Simulation summary

| compound | case | method | remark | transition level ε(1−/1+) measured down from the CBM [eV] |
|---|---|---|---|---|
| F on O's site in amorphous InGaZnO4 (cooled at 3 K/ps) | at an O site originally bonded to Ga at 1.84 Å, In at 2.06 Å, In at 2.12 Å | hybrid DFT (HSE06) | a learned potential made the glass; not checked against measurements; one site in one model | -0.81 |